First-principles data

elemental silicon, N(i)–O(i) pair, charge 0, spin 1/2, about Cs symmetry, nucleus: Si with 1 N at 1.72 Å and 2 Si at 2.29 Å, with the most spin; hybrid DFT (HSE06) (remark: this charge is never the stable one; the isotropic part lacks core polarization); ²⁹Si a_iso: -184 MHz; anisotropic HF interaction constant b for ²⁹Si (defined by A∥ = a + 2b): -49.8 MHz